DFT (PBEsol) predicts that tetragonal Co4 Ta5 W1 [P4/mmm] has a lowest Γ-point phonon frequency excluding acoustic modes (imaginary reported as negative) of 33.90 cm-1.
rVV10 predicts that triclinic C26H12Se8 [P-1] has a lowest Γ-point phonon frequency excluding acoustic modes (imaginary reported as negative) of 24.87 cm-1.